Simulation summary

single W adatom at a close-packed step of Rh(100) | transition-state theory on RPBE with PBEsol's prefactor (remark: the same calculation in r2SCAN+rVV10 missed its lab check on barriers; the adatom is metastable, as it's lower once it enters or rearranges the surface) | per-path rate constant for hopping along the foot of the step at 25 °C 0.00013 s⁻¹ | per-path rate constant for hopping along the foot of the step at 100 °C 0.26 s⁻¹ | per-path rate constant for hopping along the foot of the step at 250 °C 1500 s⁻¹ | per-path rate constant for hopping along the foot of the step at 400 °C 190000 s⁻¹
an extra W atom in amorphous Al3O3N, charge +1, Fermi level at mid-gap, mean over cells' lowest sites | r2SCAN (remark: not checked against measurements; a learned potential made the glass) | dissolution energy relative to bulk W 4.82 eV | solution energy relative to a free W atom -3.11 eV